| compound | system | functional | remark | result |
|---|---|---|---|---|
| ScBr3 + SiH2Cl2 → Sc(SiHCl2)Br2 + HBr (silylation, gas phase) | - | ωB97X-D3(BJ) | - | Sc-Br distance (reacting bond in the first reactant) 2.41 Å; Sc-Br Mayer bond order (reacting bond in the first reactant) 1.12; Hirshfeld charge on the Sc in the first reactant 0.59 e; H-Si distance (reacting bond in the second reactant) 1.47 Å; H-Si Mayer bond order (reacting bond in the second reactant) 0.94 |
| short-circuited Pt(111)/wurtzite Al0.67Sc0.33N(0001)/Pt(111) capacitor | MFM stack with abrupt interfaces, single-domain FE of 12 cation layers, lower-fraction cation in ordered zigzag chains, FCC platinum strained to the FE lattice | PBEsol on r²SCAN+rVV10 geometries | not checked against measurements | out-of-plane electric field in the film (negative if it opposes the polarization) 1.1 MV/cm |